Computed values

vitreous CaMgSi2O6, reaction Si-O + NH3 → Si-NH2 + H-O of one molecule with one Si-O bond, single reaction site picked for a low TS: breaking bond 1.7 Å, first shell of attacked Si 5 O, first shell of leaving O 2 Si, angle at leaving atom 126° by r2SCAN on r2SCAN+rVV10 geometries (remark: barely checked against measurements; a learned potential made the glass; other bonds change too; probably about 0.2 eV too low, to judge by coupled cluster on molecules; the search is unsure in glasses with a metal; includes the molecule's move from another atom, where it may react more easily) => activation barrier (from the molecule's lowest state beside the bond) 0.62 eV